DFT results

Within r²SCAN, Zr substituting for Hf in Hf2Ge [I4/mcm] (1 in 16) is found to have a lattice constant a of 6.611 Å, a lattice constant c of 5.284 Å, a mean distance from the doped site to its 15 nearest neighbours of 3.210 Å and a change in volume per atom of 0.277 %.

The (110) surface of Ti4CO [I41md] (9.9 Å film) was studied in r²SCAN, where its mean distance to the nearest neighbour equals 2.067 Å, its distance between the film's outermost nuclei equals 8.901 Å and its shortest distance between two atoms equals 1.979 Å.

Within r²SCAN, a neutral zirconium vacancy defect (Vac(Zr)) in tetragonal ZrOS (supercell size: 24 atoms) (remark: doubtful: the moment doesn't fit the electron count, so bands are partly filled on this k-mesh) is found to have a net spin moment of the cell of 0.733 μB and a largest spin moment on one atom of 0.432 μB.

Ir2Co5 intermetallic [R-3m, No. 166] was studied in PBEsol, where its bulk modulus equals 258 GPa.

Within LDA, a neutral hydrogen interstitial defect (H(i)) in 1T-CrTe2 (supercell size: 27 atoms) is found to have a density of states within about 0.4 eV of the Fermi level of 0.503 states/eV per atom, a spin polarisation near the Fermi level of 47.06 % and a largest spin moment on one atom of 3.085 μB.

Within r2SCAN+D3(BJ), a tellurium-for-selenium substitution (Te(Se)) (site 1 of 3) in Nb2W2S5Se3 [Pm, No. 6] (1-in-6 replacement) is found to have a substitution energy of 0.9 eV.

A neutral gallium-on-aluminum antisite (Ga(Al)) (site 2 of 2) in GaAl2N3 (gallium aluminum nitride) [C2/m, No. 12] (48-atom supercell, referenced to the pure elements) was studied in r²SCAN (remark: doubtful: the cell isn't fully relaxed), where its formation energy equals 2.6 eV.

In8N7As [Pm] was studied in r²SCAN, where its density of states within about 0.4 eV of the Fermi level equals 0.053 states/eV per atom.

Within HISS, the wolframite-type MgMoO4(110) surface (10.9-Å-thick slab) is found to have an electron affinity of 4.5 eV.

SnGeSi4C4 [Cm, No. 8] was studied in PET-MAD-S 1.6 (machine-learned potential), where its bulk modulus equals 164 GPa.

Within LDA, PuOs2Si2 [I4/mmm] is found to have a net magnetic moment of 1.0 μB/atom.

CuGa3AsPTe2 [I212121, No. 24] was studied in TASK, where its calculated band gap equals 0.9 eV.

Within PBEsol, CdHg4SeS4 [P1] is found to have a volume of 26 Å³/atom.

Within PBEsol+D3(BJ), a neutral oxygen vacancy defect (Vac(O)) (site 5 of 8) in Sn3GeO8 [Cm, No. 8] (supercell size: 36 atoms) is found to have a calculated widest gap near the Fermi level of 1.510 eV and a calculated gap between filled and empty levels of 1.510 eV.

A gadolinium-for-niobium substitution (Gd(Nb)) (8-fold site) in γ-Nb5Si3 (1-in-20 replacement) was studied in HSE06, where its density of states within about 0.4 eV of the Fermi level equals 0.524 states/eV per atom, its spin polarisation near the Fermi level equals -2.31 %, its net spin moment of the cell equals 8.809 μB and its largest spin moment on one atom equals 7.124 μB.

A nitrogen-for-oxygen substitution (N(O)) (site 1 of 3) in AlHfNbO6 (aluminum hafnium niobium oxide) [P42nm, No. 102] (8.33% N-doped) was studied in HSE06, where its lattice constant a equals 4.666 Å, its lattice constant c equals 9.154 Å, its mean distance from the doped site to its 3 nearest neighbours equals 2.077 Å and its change in volume per atom equals 0.847 %.

Fe5Co4 intermetallic [I4/mmm, No. 139] was studied in PBEsol, where its density of states within about 0.2 eV of the Fermi level equals 0.715 states/eV per atom, its spin polarisation near the Fermi level equals -53.96 %, its shear modulus (Hill average) equals 106.2 GPa, its Young's modulus (Hill average) equals 274.2 GPa, its elastic constant C11 equals 306.4 GPa and its elastic constant C12 equals 173.2 GPa.

A (110) film of Sn3AsTe2 (about 12 Å thick (on the ordered crystal's own axes)) was studied in HSE06, where its work function equals 4.5 eV.

CuAg3Zn2Zr2Se8 [C2, No. 5] was studied in HSE06, where its onset of strong absorption (10 per μm) equals 2.737 eV, its reflectance at 589 nm equals 28.54 %, its refractive index at 589 nm equals 3.293, its extinction coefficient at 589 nm equals 0.051, its refractive index at 193 nm equals 1.941 and its extinction coefficient at 193 nm equals 1.489.

A neutral Al-on-Ag antisite in Au4AgZn2Al [R-3m] (32-atom cell) was studied in r²SCAN, where its mean outward shift of the defect site's first shell of neighbours equals -0.031 Å and its largest shift of a host atom equals 0.133 Å.

Within LDA, a (11-20)-oriented surface of kotulskite (PdTe) [P63/mmc, No. 194] (8.3-Å-thick slab) (remark: doubtful: it includes the strain energy of another functional's geometry) is found to have a surface energy of 0.7 J/m2.

A neutral silicon vacancy defect (Vac(Si)) (site 2 of 5) in SnSi11 (tin silicide) [P31m, No. 157] (36-atom simulation cell, Sn-rich chemical potentials) was studied in HSE06 (remark: doubtful: it includes the strain energy of another functional's geometry), where its formation energy equals 3.6 eV.

Hf2ZrSn2S10 [Cm] was studied in r2SCAN50+SOC, where its calculated widest gap near the Fermi level equals 3.627 eV and its calculated gap between filled and empty levels equals 3.627 eV.

A phosphorus-for-sulfur substitution (P(S)) (site 3 of 3) in Ag2GaS3 (silver gallium sulfide) [Cc, No. 9] (1-in-24 replacement) was studied in PBEsol, where its density of states within about 0.4 eV of the Fermi level equals 0.503 states/eV per atom.